Computed values

We ran r2SCAN+rVV10 on Fr1 Mg1 P1 (space group P4/nmm) and found that its average volume of francium atoms by Bader partitioning is 41.4 Å3, its average volume of magnesium atoms by Bader partitioning is 6.7 Å3 and its average volume of phosphorus atoms by Bader partitioning is 41.9 Å3.

When YAgPd6O8 (space group Pm-3) is calculated with r2SCAN, the bulk-to-shear modulus ratio is 3.83, the longitudinal acoustic velocity is 5.52 km s⁻¹, the shear wave velocity is 2.43 km s⁻¹, the Debye-averaged speed of sound is 2.74 km s⁻¹, the Debye temp. is 356 K and the κL,min is 1.1 W/m·K.